DFT results

| Formula | Case | Functional | Remark | Result |
|---|---|---|---|---|
| amorphous indium gallium zinc oxide with an atomic ratio of In:Ga:Zn = 4:2:3 | O atom (of those within 4 Å) whose 1s level changes most at an O vacancy (charge +2) | LAK on r2SCAN geometries | such values missed their lab check; a learned potential made the glass; some sites aren't minima in HSE06; some sites include a lasting rearrangement of the glass | mean magnitude of the ¹⁷O quadrupolar coupling constant C_Q over 24 sites 3.20 MHz; smallest absolute ¹⁷O quadrupole coupling constant C_Q among 24 sites 1.27 MHz; ¹⁷O C_Q magnitude (max of 24 sites) 5.49 MHz; standard deviation (1σ) of the magnitude of the ¹⁷O quadrupolar coupling constant C_Q over 24 sites 1.29 MHz; size of the quadrupole coupling C_Q of ¹⁷O, mean over the 5 sites where it's bonded to 2 In, 1 Ga and 1 Zn 2.07 MHz; mean magnitude of the nuclear quadrupole coupling constant C_Q of ¹⁷O over the 3 sites bonded to 3 In 4.84 MHz |
| amorphous indium gallium zinc oxide with an atomic ratio of In:Ga:Zn = 5:1:3 | hydroxyl's O at an O vacancy holding two H (charge +2) | HSE06 on r2SCAN geometries | such values missed their lab check; a learned potential made the glass; some sites include a lasting rearrangement of the glass | mean magnitude of the ¹⁷O quadrupolar coupling constant C_Q over 6 sites 4.69 MHz; smallest absolute ¹⁷O quadrupole coupling constant C_Q among 6 sites 3.10 MHz; ¹⁷O C_Q magnitude (max of 6 sites) 5.93 MHz; standard deviation (1σ) of the magnitude of the ¹⁷O quadrupolar coupling constant C_Q over 6 sites 0.95 MHz; mean magnitude of the nuclear quadrupole coupling constant C_Q of ¹⁷O over the 3 sites bonded to 3 In 4.56 MHz; ¹⁷O C_Q magnitude (mean of the 3 sites with 1 In and 2 Zn neighbors) 4.82 MHz |